Computed values

compound  symmetry  case  functional  result
Ba₂Au₁₂Ge₇  P3̄, no. 147  -  r2SCAN meta-GGA  H adsorption energy (r2SCAN) -0.14 eV; E_ads of CO (r2SCAN) -0.34 eV; ΔE(H*) − ΔE(CO*) computed with r2SCAN 0.20 eV
Ni₅Ir₁₀Au₃ (0001)  P3̄m1, no. 164  slab: large  r2SCAN meta-GGA  H adsorption energy (r2SCAN) 0.12 eV; O adsorption energy (r2SCAN) 1.89 eV; r²SCAN adsorption energy difference ΔE_H* − ΔE_O* -1.77 eV
C11b molybdenum disilicide (110)  -  slab: large  r2SCAN meta-GGA  H adsorption energy (r2SCAN) -0.16 eV; S adsorption energy (r2SCAN) -1.98 eV; r²SCAN adsorption energy difference ΔE_H* − ΔE_S* 1.82 eV
Ni₇CuGeSi₃  Pm, no. 6  slab: large  r2SCAN meta-GGA  H adsorption energy (r2SCAN) -0.50 eV
Li₃Au₅ (010)  Cmmm, no. 65  slab: large  r2SCAN meta-GGA  H adsorption energy (r2SCAN) -0.36 eV; S adsorption energy (r2SCAN) -2.03 eV; r²SCAN adsorption energy difference ΔE_H* − ΔE_S* 1.67 eV
Pd2PtB  C2221  (100) surface  r2SCAN meta-GGA  H adsorption energy (r2SCAN) -0.50 eV; S adsorption energy (r2SCAN) -1.38 eV; r²SCAN adsorption energy difference ΔE_H* − ΔE_S* 0.88 eV
Ti10V2Mo4N15  I4/mmm  (001) surface, slab: large  r2SCAN meta-GGA  H adsorption energy (r2SCAN) -0.50 eV; N adsorption energy (r2SCAN) -1.31 eV; r²SCAN adsorption energy difference ΔE_H* − ΔE_N* 0.81 eV